Calculated properties

a collision-limit estimate on r²SCAN-D4//PBE0-D3(BJ) run on gas-phase reaction HfF2(OH)2 → HfF2(OH) + OH (remark: not checked against measurements) finished: log10 of an upper bound on the high-pressure rate constant in s⁻¹ (200 °C) = -41.8, log10 of an upper bound on the high-pressure rate constant in s⁻¹ (300 °C) = -31.5, log10 of an upper bound on the high-pressure rate constant in s⁻¹ (400 °C) = -24.3
a collision-limit estimate on ωB97M-V//PBE0-D3(BJ) run on the gas-phase reaction Bi(OSiMe3)3 → Bi(OSiMe3)2 + OSiMe3 (remark: not checked against measurements) finished: log10 of an upper bound on the high-pressure rate constant in s⁻¹ (200 °C) = -17.9, log10 of an upper bound on the high-pressure rate constant in s⁻¹ (300 °C) = -11.2, log10 of an upper bound on the high-pressure rate constant in s⁻¹ (400 °C) = -6.4
a collision-limit estimate on CCSD(T)//PBE0-D3(BJ) run on gas-phase reaction ZnMe(OEt) → Zn(OEt) + Me (remark: not checked against measurements) finished: log10 of an upper bound on the high-pressure rate constant in s⁻¹ (200 °C) = -18.3, log10 of an upper bound on the high-pressure rate constant in s⁻¹ (300 °C) = -12.0, log10 of an upper bound on the high-pressure rate constant in s⁻¹ (400 °C) = -7.6
a collision-limit estimate on r²SCAN-D4//PBE0-D3(BJ) run on gas-phase reaction TaEt3 → TaEt2 + Et (remark: not checked against measurements; a ground state's spin is unsure) finished: log10 of an upper bound on the high-pressure rate constant in s⁻¹ (200 °C) = -9.0, log10 of an upper bound on the high-pressure rate constant in s⁻¹ (300 °C) = -4.0, log10 of an upper bound on the high-pressure rate constant in s⁻¹ (400 °C) = -0.5
a collision-limit estimate on r²SCAN-D4//PBE0-D3(BJ) run on gas-phase reaction TiI(NMe2)3 → Ti(NMe2)3 + I (remark: not checked against measurements) finished: log10 of an upper bound on the high-pressure rate constant in s⁻¹ (200 °C) = -21.7, log10 of an upper bound on the high-pressure rate constant in s⁻¹ (300 °C) = -15.0, log10 of an upper bound on the high-pressure rate constant in s⁻¹ (400 °C) = -10.2
a collision-limit estimate on r²SCAN-D4//PBE0-D3(BJ) run on gas-phase reaction AuMe3(NMe3) → AuMe3 + NMe3 (remark: not checked against measurements) finished: log10 of an upper bound on the high-pressure rate constant in s⁻¹ (200 °C) = 6.3, log10 of an upper bound on the high-pressure rate constant in s⁻¹ (300 °C) = 8.5, log10 of an upper bound on the high-pressure rate constant in s⁻¹ (400 °C) = 9.9
a collision-limit estimate on r²SCAN-D4//PBE0-D3(BJ) run on gas-phase reaction [CaF2]2 → 2 CaF2 (remark: not checked against measurements) finished: log10 of an upper bound on the high-pressure rate constant in s⁻¹ (200 °C) = -11.3, log10 of an upper bound on the high-pressure rate constant in s⁻¹ (300 °C) = -6.2, log10 of an upper bound on the high-pressure rate constant in s⁻¹ (400 °C) = -2.6
a collision-limit estimate on CCSD(T)//PBE0-D3(BJ) run on gas-phase reaction InEtCl2 → InCl2 + Et (remark: not checked against measurements) finished: log10 of an upper bound on the high-pressure rate constant in s⁻¹ (200 °C) = -8.0, log10 of an upper bound on the high-pressure rate constant in s⁻¹ (300 °C) = -3.2, log10 of an upper bound on the high-pressure rate constant in s⁻¹ (400 °C) = 0.2
a collision-limit estimate on r²SCAN-D4//PBE0-D3(BJ) run on gas-phase reaction TaCl5(SMe2) → TaCl5 + Me2S (remark: not checked against measurements) finished: log10 of an upper bound on the high-pressure rate constant in s⁻¹ (200 °C) = 8.9, log10 of an upper bound on the high-pressure rate constant in s⁻¹ (300 °C) = 10.5, log10 of an upper bound on the high-pressure rate constant in s⁻¹ (400 °C) = 11.6
a collision-limit estimate on ωB97M-V//PBE0-D3(BJ) run on gas-phase reaction TiH(NMe2)3 → Ti(NMe2)3 + H (remark: not checked against measurements) finished: log10 of an upper bound on the high-pressure rate constant in s⁻¹ (200 °C) = -14.0, log10 of an upper bound on the high-pressure rate constant in s⁻¹ (300 °C) = -8.7, log10 of an upper bound on the high-pressure rate constant in s⁻¹ (400 °C) = -4.9
a collision-limit estimate on CCSD(T)//PBE0-D3(BJ) run on gas-phase reaction B(NH2)3 → B(NH2)2 + NH2 (remark: not checked against measurements) finished: log10 of an upper bound on the high-pressure rate constant in s⁻¹ (200 °C) = -39.1, log10 of an upper bound on the high-pressure rate constant in s⁻¹ (300 °C) = -29.1, log10 of an upper bound on the high-pressure rate constant in s⁻¹ (400 °C) = -22.1
a collision-limit estimate on PBE0-D3(BJ) run on gas-phase reaction Mg(thd)2 → Mg(thd) + thd, thd: 2,2,6,6-tetramethyl-3,5-heptanedionato (remark: not checked against measurements) finished: log10 of an upper bound on the high-pressure rate constant in s⁻¹ (200 °C) = -35.1, log10 of an upper bound on the high-pressure rate constant in s⁻¹ (300 °C) = -25.1, log10 of an upper bound on the high-pressure rate constant in s⁻¹ (400 °C) = -18.0
a collision-limit estimate on ωB97M(2)//PBE0-D3(BJ) run on gas-phase reaction GeH3(OiPr) → GeH3 + OiPr (remark: not checked against measurements) finished: log10 of an upper bound on the high-pressure rate constant in s⁻¹ (200 °C) = -22.8, log10 of an upper bound on the high-pressure rate constant in s⁻¹ (300 °C) = -15.6, log10 of an upper bound on the high-pressure rate constant in s⁻¹ (400 °C) = -10.6
a collision-limit estimate on ωB97M-V//PBE0-D3(BJ) run on gas-phase reaction InH2(OH) → InH2 + OH (remark: not checked against measurements) finished: log10 of an upper bound on the high-pressure rate constant in s⁻¹ (200 °C) = -25.4, log10 of an upper bound on the high-pressure rate constant in s⁻¹ (300 °C) = -17.9, log10 of an upper bound on the high-pressure rate constant in s⁻¹ (400 °C) = -12.7
a collision-limit estimate on PBE0-D3(BJ) run on the gas-phase reaction TaF5(NH2Me) → TaF5 + MeNH2 (remark: not checked against measurements) finished: log10 of an upper bound on the high-pressure rate constant in s⁻¹ (200 °C) = 2.9, log10 of an upper bound on the high-pressure rate constant in s⁻¹ (300 °C) = 5.5, log10 of an upper bound on the high-pressure rate constant in s⁻¹ (400 °C) = 7.3
a collision-limit estimate on r²SCAN-D4//PBE0-D3(BJ) run on gas-phase reaction Ge(hfac)2 → Ge(hfac) + hfac, hfac: hexafluoroacetylacetonato (remark: not checked against measurements) finished: log10 of an upper bound on the high-pressure rate constant in s⁻¹ (200 °C) = -13.8, log10 of an upper bound on the high-pressure rate constant in s⁻¹ (300 °C) = -7.7, log10 of an upper bound on the high-pressure rate constant in s⁻¹ (400 °C) = -3.5
a collision-limit estimate on ωB97M-V//PBE0-D3(BJ) run on gas-phase reaction HfH(OMe)3 → HfH(OMe)2 + OMe (remark: not checked against measurements) finished: log10 of an upper bound on the high-pressure rate constant in s⁻¹ (200 °C) = -37.5, log10 of an upper bound on the high-pressure rate constant in s⁻¹ (300 °C) = -27.5, log10 of an upper bound on the high-pressure rate constant in s⁻¹ (400 °C) = -20.5
a collision-limit estimate on ωB97M(2)//PBE0-D3(BJ) run on gas-phase reaction Mg(NH2)2 → Mg(NH2) + NH2 (remark: not checked against measurements) finished: log10 of an upper bound on the high-pressure rate constant in s⁻¹ (200 °C) = -20.3, log10 of an upper bound on the high-pressure rate constant in s⁻¹ (300 °C) = -13.7, log10 of an upper bound on the high-pressure rate constant in s⁻¹ (400 °C) = -9.1
a collision-limit estimate on r²SCAN-D4//PBE0-D3(BJ) run on gas-phase reaction MnCp(CO)2(CNMe) → MnCp(CO)2 + CNMe, CNMe: methyl isocyanide (remark: not checked against measurements; a ground state's spin is unsure) finished: log10 of an upper bound on the high-pressure rate constant in s⁻¹ (200 °C) = -6.0, log10 of an upper bound on the high-pressure rate constant in s⁻¹ (300 °C) = -1.6, log10 of an upper bound on the high-pressure rate constant in s⁻¹ (400 °C) = 1.5
a collision-limit estimate on ωB97M-V//PBE0-D3(BJ) run on gas-phase reaction Mg(SiH3)2 → Mg(SiH3) + SiH3 (remark: not checked against measurements) finished: log10 of an upper bound on the high-pressure rate constant in s⁻¹ (200 °C) = -10.3, log10 of an upper bound on the high-pressure rate constant in s⁻¹ (300 °C) = -5.4, log10 of an upper bound on the high-pressure rate constant in s⁻¹ (400 °C) = -2.1
a collision-limit estimate on ωB97M-V//PBE0-D3(BJ) run on gas-phase reaction GeCl3 → GeCl2 + Cl (remark: not checked against measurements) finished: log10 of an upper bound on the high-pressure rate constant in s⁻¹ (200 °C) = -4.1, log10 of an upper bound on the high-pressure rate constant in s⁻¹ (300 °C) = -0.6, log10 of an upper bound on the high-pressure rate constant in s⁻¹ (400 °C) = 1.9
a collision-limit estimate on PBE0-D3(BJ) run on gas-phase reaction BBr2 → BBr + Br (remark: not checked against measurements) finished: log10 of an upper bound on the high-pressure rate constant in s⁻¹ (200 °C) = -17.8, log10 of an upper bound on the high-pressure rate constant in s⁻¹ (300 °C) = -12.0, log10 of an upper bound on the high-pressure rate constant in s⁻¹ (400 °C) = -8.0
a collision-limit estimate on PBE0-D3(BJ) run on gas-phase reaction Ru(CO)5 → Ru(CO)4 + CO (remark: not checked against measurements) finished: log10 of an upper bound on the high-pressure rate constant in s⁻¹ (200 °C) = 2.6, log10 of an upper bound on the high-pressure rate constant in s⁻¹ (300 °C) = 5.4, log10 of an upper bound on the high-pressure rate constant in s⁻¹ (400 °C) = 7.3
a collision-limit estimate on CCSD(T)//PBE0-D3(BJ) run on gas-phase reaction RhCp(CO)2 → RhCp(CO) + CO (remark: not checked against measurements; a ground state's spin is unsure) finished: log10 of an upper bound on the high-pressure rate constant in s⁻¹ (200 °C) = -7.0, log10 of an upper bound on the high-pressure rate constant in s⁻¹ (300 °C) = -2.6, log10 of an upper bound on the high-pressure rate constant in s⁻¹ (400 °C) = 0.4
a collision-limit estimate on CCSD(T)//PBE0-D3(BJ) run on gas-phase reaction SeH(NCO) → SeH + NCO (remark: not checked against measurements) finished: log10 of an upper bound on the high-pressure rate constant in s⁻¹ (200 °C) = -9.6, log10 of an upper bound on the high-pressure rate constant in s⁻¹ (300 °C) = -5.0, log10 of an upper bound on the high-pressure rate constant in s⁻¹ (400 °C) = -1.7
a collision-limit estimate on r²SCAN-D4//PBE0-D3(BJ) run on the gas-phase reaction HfH2 → HfH + H (remark: not checked against measurements; spin-orbit coupling is treated only roughly) finished: log10 of an upper bound on the high-pressure rate constant in s⁻¹ (200 °C) = -17.5, log10 of an upper bound on the high-pressure rate constant in s⁻¹ (300 °C) = -11.7, log10 of an upper bound on the high-pressure rate constant in s⁻¹ (400 °C) = -7.6
a collision-limit estimate on ωB97M(2)//PBE0-D3(BJ) run on gas-phase reaction Sn(Me-amd)2 → Sn(Me-amd) + Me-amd, Me-amd: N,N'-dimethylacetamidinato (remark: not checked against measurements) finished: log10 of an upper bound on the high-pressure rate constant in s⁻¹ (200 °C) = -14.3, log10 of an upper bound on the high-pressure rate constant in s⁻¹ (300 °C) = -8.3, log10 of an upper bound on the high-pressure rate constant in s⁻¹ (400 °C) = -4.1
a collision-limit estimate on ωB97M-V//PBE0-D3(BJ) run on gas-phase reaction Ni(EtCp)2 → Ni(EtCp) + EtCp (remark: not checked against measurements) finished: log10 of an upper bound on the high-pressure rate constant in s⁻¹ (200 °C) = -16.6, log10 of an upper bound on the high-pressure rate constant in s⁻¹ (300 °C) = -10.1, log10 of an upper bound on the high-pressure rate constant in s⁻¹ (400 °C) = -5.5
a collision-limit estimate on PBE0-D3(BJ) run on gas-phase reaction Cu(hfac)(C2Me2) → Cu(hfac) + butyne, C2Me2: 2-butyne, butyne: 2-butyne, hfac: hexafluoroacetylacetonato (remark: not checked against measurements) finished: log10 of an upper bound on the high-pressure rate constant in s⁻¹ (200 °C) = -0.4, log10 of an upper bound on the high-pressure rate constant in s⁻¹ (300 °C) = 2.9, log10 of an upper bound on the high-pressure rate constant in s⁻¹ (400 °C) = 5.3
a collision-limit estimate on PBE0-D3(BJ) run on gas-phase reaction Cu(dmap)2 → Cu(dmap) + dmap, dmap: 1-dimethylamino-2-propoxo (remark: not checked against measurements) finished: log10 of an upper bound on the high-pressure rate constant in s⁻¹ (200 °C) = -17.0, log10 of an upper bound on the high-pressure rate constant in s⁻¹ (300 °C) = -10.2, log10 of an upper bound on the high-pressure rate constant in s⁻¹ (400 °C) = -5.5
a collision-limit estimate on PBE0-D3(BJ) run on gas-phase reaction Nb(OH)5 → Nb(OH)4 + OH (remark: not checked against measurements) finished: log10 of an upper bound on the high-pressure rate constant in s⁻¹ (200 °C) = -25.5, log10 of an upper bound on the high-pressure rate constant in s⁻¹ (300 °C) = -17.8, log10 of an upper bound on the high-pressure rate constant in s⁻¹ (400 °C) = -12.5
a collision-limit estimate on r²SCAN-D4//PBE0-D3(BJ) run on the gas-phase reaction TeI2 → TeI + I (remark: not checked against measurements; spin-orbit coupling is treated only roughly) finished: log10 of an upper bound on the high-pressure rate constant in s⁻¹ (200 °C) = -0.6, log10 of an upper bound on the high-pressure rate constant in s⁻¹ (300 °C) = 2.2, log10 of an upper bound on the high-pressure rate constant in s⁻¹ (400 °C) = 4.2